{"formula": "AlCu2Ti", "sg": "F-43m", "case": "on the lattice of TiCu2Ga", "xc": "PBEsol", "calculated band gap E_g [eV]": 0.0}
{"formula": "MoTa2", "sg": "C2/m", "xc": "PBEsol", "remark": "doubtful: it relaxed to a cell whose proportions differ from the given one's by over 8%", "electrical resistivity at 300 K [μΩ·cm]": 10}
{"formula": "Sc3GeSe2", "sg": "Immm", "xc": "optB88-vdW", "volume per atom [Å^3/atom]": 21}
{"formula": "L12 Fe3Ge", "case": "-1.6% biaxial strain in the (001) plane", "xc": "HSE06", "magnetic moment per atom [Bohr magnetons per atom]": 2.1, "experiment": "unstrained Fe3Ge (cubic, Pm-3m): saturation moment per atom 1.65 μB"}
{"formula": "CdHgSeTe", "sg": "R3m", "xc": "GAM", "remark": "without LO-TO splitting", "highest optical phonon frequency at Γ [cm-1]": 147}
{"formula": "Sr3CaCl8", "sg": "Pm-3m", "xc": "PBEsol", "electron effective mass m* [m_e]": 0.56}
{"formula": "TiAuAl", "sg": "I4mm", "xc": "r2SCAN", "density ρ [g/cm³]": 9.309, "mean NN distance [Å]": 2.747, "unit cell dimension a [Å]": 2.941, "c lattice constant [Å]": 11.21, "average distance from the Ti site to its 12 nearest neighbors [Å]": 2.865}
{"formula": "ordered Sn0.25Si0.375Ge0.375", "sg": "Pm", "case": "+2% uniaxial strain along [001]", "xc": "PBEsol", "minimum optical phonon frequency ω_min at the Γ point (imaginary modes negative) [cm-1]": 42.23}
{"formula": "ZnCuIr2", "sg": "P4mm", "xc": "SOGGA", "volume per atom [Å^3/atom]": 13}
{"formula": "AlCu2", "sg": "P-3m1", "xc": "HISS", "DOS near E_F (about ±0.2 eV) [states/eV per atom]": 0.159}
{"formula": "LiSrCuClF5", "sg": "P1", "xc": "TM", "remark": "doubtful: it includes the strain energy of another functional's geometry", "mixing enthalpy with respect to P312 LiSrCuF6 and P312 LiSrCuCl6 [meV atom⁻¹]": -5.310}
{"formula": "Ga2SrS2Se2", "sg": "Cccm", "xc": "HSE12", "calculated lowest direct bandgap [eV]": 3.635}
{"formula": "Ag4AuSn", "sg": "C2", "xc": "r2SCAN", "minimum optical phonon frequency ω_min at the Γ point (imaginary modes negative) [cm-1]": 53.04}
{"formula": "SnMgGe2O6", "sg": "R3", "xc": "r2SCAN", "electron effective mass m* [m_e]": 0.35}
{"formula": "ordered Hg0.5Mg0.5Se", "sg": "Pmc2_1", "xc": "r2SCAN", "density ρ [g/cm³]": 5.704, "mean NN distance [Å]": 2.601, "unit cell dimension a [Å]": 4.309, "b lattice parameter [Å]": 7.380, "c lattice constant [Å]": 7.010, "average distance from the Mg site to its 4 nearest neighbors [Å]": 2.576}
{"formula": "TlRbO2", "sg": "R-3m", "case": "on the lattice of RbLaO2", "xc": "PBEsol", "mean NN distance [Å]": 2.569, "average distance from the Tl site to its 6 nearest neighbors [Å]": 2.427}
{"formula": "ScPdAs", "sg": "F-43m", "xc": "vdW-DF-cx", "formation energy from the elements [eV per atom]": -1.0}
{"formula": "CdZn2BeSe4", "sg": "P-42m", "xc": "PET-OMAD-S+D3(BJ) (machine-learned potential)", "polycrystalline transverse sound velocity [km/s]": 2.230, "Θ_D (elastic) [K]": 267.4}
{"formula": "1T-VSe2", "xc": "r2SCAN+D3(BJ)", "magnetic moment per atom [Bohr magnetons per atom]": 0.4}
{"formula": "PtRh2LuB", "sg": "P4/mmm", "xc": "r2SCAN", "minimum optical phonon frequency ω_min at the Γ point (imaginary modes negative) [cm-1]": 87.65}
{"formula": "Zn3LiTlO4", "sg": "Cm", "xc": "DD-r2SCANH+SOC", "calculated lowest direct bandgap [eV]": 3.477}
{"formula": "AlAgRu4Mo2", "sg": "R-3m", "case": "-3.6% uniaxial strain along [0001]", "xc": "PBEsol", "remark": "without LO-TO splitting", "highest optical phonon frequency at Γ [cm-1]": 405}
{"formula": "SnIn2BaO6", "sg": "R3", "xc": "PBEsol", "Θ_D (elastic) [K]": 377.4}
{"formula": "SiS2", "sg": "P2_1/c", "xc": "HSE06+D3(BJ)", "calculated lowest direct bandgap [eV]": 4.130}